First-principles data

| Crystal | Symmetry | Method | Energy relative to the composition-weighted average of BaSn5 and BaGa5 in their P6/mmm forms [meV/atom] |
|---|---|---|---|
| Sn2Ga3Ba | No. 164 | PBEsol | -4.095 |